According to r2SCAN+rVV10, initially bare m-HfO2(-111) after adsorption of 1.5 HCl/nm² (1.31 nm² cell) (remark: from a provisional projection) has a back-bond strength as mean ICOHP before modification, O–Hf bonds that stay intact at surface O bonding to 1 added H of -7.00 eV and an ICOHP_avg,after of retained O–Hf back bonds for surface O coordinated by 1 added H of -4.30 eV.